First-principles data

[HSEsol] HgTiO3 (C2/m): volume = 12.8 Å³/atom